| Crystal | Symmetry | Functional | Calculated Eg (direct) [eV] |
|---|---|---|---|
| potassium silver chloride KAg2Cl3 | Immm | HSE06 | 3.745 |